Calculated properties

compound	system	method	remark	shortest edge of the pseudocubic cell [Å]	middle edge of the pseudocubic cell [Å]	longest edge of the pseudocubic cell [Å]
HfO2 (monoclinic, P21/c) with an overall La cation-site occupancy of 6.25%, a compensating O-site vacancy fraction of 1.56% and dopants filling in sequence consecutive cation planes parallel to the polar phase's ac plane	Hf30La2O63 cell at its equilibrium lattice parameters	r2SCAN+rVV10	not checked against measurements	5.115	5.217	5.270
antipolar orthorhombic (Pbca) Hf0.5Zr0.5O2 with Mg on 6.25% of the cation sites and Nb on 12.5% of the cation sites	stress-free, one quasi-random Hf13Zr13Nb4Mg2O64 cell	PBEsol	not checked against measurements	4.981	5.041	5.210
monoclinic (P21/c) ZrO2 with Ca on 6.25% of the cation sites and Mo on 6.25% of the cation sites	stress-free, one quasi-random Zr28Ca2Mo2O64 cell	HSE06	not checked against measurements	5.153	5.194	5.341
O-deficient antipolar orthorhombic (Pbca) Hf0.5Zr0.5O2 with 3.12% of the O sites vacant, uncompensated	coherent with the (111) plane of the polar phase at 0% biaxial strain, in its own most stable orientation, one SQS supercell (Hf16Zr16O62)	r2SCAN+rVV10	not checked against measurements	5.027	5.045	5.241